DFT results

DD-PBE0 on HSE06 geometries gives a hafnium–hydrogen defect pair (Hf_La–H_i) in A-type lanthanum oxide (charge -1, spin 1/2, about Cs symmetry, nucleus: La with 7 O at 2.32 to 2.79 Å, 3.86 Å from the atom with the most spin, mean of 2 alike) (remark: hardly checked against measurements for such a metal; a lower, rearranged state exists; the cell is far too small for this state; the orbital term is left out, and may be large; the isotropic part lacks core polarization) an A_iso(¹³⁹La) of 21.4 MHz and an anisotropic ¹³⁹La hyperfine coupling constant b (A∥ = a + 2b) of -0.39 MHz.